Calculated properties

* trigonal Ge2MgS2Te (P3m1): HSEsol+SOC volume per atom 22 Å3/atom